cubic Fe (space group Fm-3m) | DFT (PBEsol) (remark: doubtful) | lattice constant a: 3.404 angstrom | crystal density: 9.408 g cm⁻³ | average nearest-neighbour interatomic distance: 2.407 angstrom; vs measured: a = 3.59 Å (fcc, metastable fcc phase); Fe (α, bcc, Im-3m): density = 7.87 g/cm³ (298 K)
Mn4Ni3Pd (space group Im-3m), at 8 GPa | DFT (LDA) | lattice constant a: 5.641 angstrom | crystal density: 9.292 g cm⁻³ | average nearest-neighbour interatomic distance: 2.443 angstrom | distance from manganese to the closest atom in its first coordination shell: 2.443 angstrom | distance from Mn to its farthest first-shell neighbor: 2.443 angstrom | volume change: -3.902 %
tetragonal LiNiSi4 (space group I4/mcm) | DFT (PBE) | lattice constant a: 5.661 angstrom | unit cell dimension c: 9.945 angstrom
Pt10HgPbSi2 (space group Pmmm), -1.5% biaxial strain in the (100) plane | DFT (PBEsol) | lattice constant a: 4.033 angstrom | b lattice parameter: 7.053 angstrom | unit cell dimension c: 7.791 angstrom | crystal density: 18.09 g cm⁻³ | average nearest-neighbour interatomic distance: 2.536 angstrom | distance from platinum to the closest atom in its first coordination shell: 2.406 angstrom
tetragonal TaO2F (space group P4/mmm) | DFT (PBE) | lattice constant a: 3.887 angstrom | unit cell dimension c: 4.109 angstrom | crystal density: 6.203 g cm⁻³ | average nearest-neighbour interatomic distance: 1.971 angstrom
hexagonal MnCoP (space group P-62m) | DFT (PBE) | lattice constant a: 5.845 angstrom | unit cell dimension c: 3.440 angstrom | crystal density: 7.089 g cm⁻³ | average nearest-neighbour interatomic distance: 2.275 angstrom | distance from manganese to the closest atom in its first coordination shell: 2.380 angstrom | distance from Mn to its farthest first-shell neighbor: 2.702 angstrom
wurtzite GaSb (space group P6_3mc), (0001)-plane biaxial strain: +3.6% | DFT (PBEsol) | lattice constant a: 4.463 angstrom | unit cell dimension c: 6.991 angstrom | crystal density: 5.274 g cm⁻³ | average nearest-neighbour interatomic distance: 2.667 angstrom | distance from antimony to the closest atom in its first coordination shell: 2.667 angstrom | distance from Sb to its farthest first-shell neighbor: 2.706 angstrom; vs measured: unstrained GaSb (zincblende, F-43m): density = 5.6 g/cm³ (300 K)
rhombohedral LiMg2Mn3O8 (space group R3m), at 10 GPa | DFT (PBEsol) | lattice constant a: 5.627 angstrom | unit cell dimension c: 14.20 angstrom | crystal density: 4.459 g cm⁻³ | average nearest-neighbour interatomic distance: 1.890 angstrom | distance from manganese to the closest atom in its first coordination shell: 1.874 angstrom | distance from Mn to its farthest first-shell neighbor: 1.934 angstrom
orthorhombic ordered In0.5Ga0.5P0.75As0.25 (space group Pmm2), -1% uniaxial deformation along [100] | DFT (PBEsol) | lattice constant a: 3.980 angstrom | b lattice parameter: 8.070 angstrom | unit cell dimension c: 5.769 angstrom | crystal density: 4.813 g cm⁻³ | average nearest-neighbour interatomic distance: 2.424 angstrom | distance from gallium to the closest atom in its first coordination shell: 2.373 angstrom
Rb (space group Im-3m) | DFT (PBEsol) | lattice constant a: 5.562 angstrom | crystal density: 1.649 g cm⁻³ | average nearest-neighbour interatomic distance: 4.817 angstrom; vs measured: a = 5.699 Å (bcc, 298 K), density = 1.53 g/cm³ (bc cubic, 293 K)
ZrSe3, freestanding sheet | DFT (PBEsol) | lattice constant a: 3.722 angstrom | b lattice parameter: 5.350 angstrom | average nearest-neighbour interatomic distance: 2.550 angstrom | z_max − z_min of the atomic positions: 6.156 angstrom | distance from zirconium to the closest atom in its first coordination shell: 2.725 angstrom | distance from Zr to its farthest first-shell neighbor: 2.842 angstrom
monoclinic ordered In0.2Ga0.8Sb (space group Cm) | DFT (r2SCAN) | lattice constant a: 14.58 angstrom | b lattice parameter: 4.398 angstrom | unit cell dimension c: 10.77 angstrom | crystal density: 5.536 g cm⁻³ | average nearest-neighbour interatomic distance: 2.671 angstrom | lattice angle β of the conventional cell: 119.5 degrees
monoclinic ordered Sn0.25Ge0.25Si0.5O2 (space group C2) | DFT (PBE) | lattice constant a: 7.288 angstrom | b lattice parameter: 7.267 angstrom | unit cell dimension c: 7.357 angstrom | crystal density: 3.200 g cm⁻³ | average nearest-neighbour interatomic distance: 1.674 angstrom | lattice angle β of the conventional cell: 90.03 degrees
corundum-type Ga2O3 | DFT (PBE) | lattice constant a: 5.055 angstrom | unit cell dimension c: 13.62 angstrom | crystal density: 6.197 g cm⁻³ | average nearest-neighbour interatomic distance: 1.951 angstrom | distance from gallium to the closest atom in its first coordination shell: 1.951 angstrom | distance from Ga to its farthest first-shell neighbor: 2.104 angstrom; vs measured: a = 4.979, c = 13.429 Å (α (corundum type), 297 K, X-ray diffraction), density = 6.4762 g/cm³ (α (corundum), 297 K, X-ray density)
tetragonal NaLi2CuTiSe4 (space group P-42m), at 1 GPa | DFT (PBE) | lattice constant a: 6.209 angstrom | unit cell dimension c: 5.691 angstrom | crystal density: 3.513 g cm⁻³ | average nearest-neighbour interatomic distance: 2.494 angstrom | distance from lithium to the closest atom in its first coordination shell: 2.593 angstrom | distance from Li to its farthest first-shell neighbor: 2.593 angstrom
orthorhombic ordered WS1.5Te0.5 (space group Imm2), (010)-plane biaxial strain: -0.8% | PBE+D3(BJ) | lattice constant a: 3.208 angstrom | b lattice parameter: 25.90 angstrom | unit cell dimension c: 5.515 angstrom | crystal density: 8.571 g cm⁻³ | average nearest-neighbour interatomic distance: 2.453 angstrom | distance from sulfur to the closest atom in its first coordination shell: 2.389 angstrom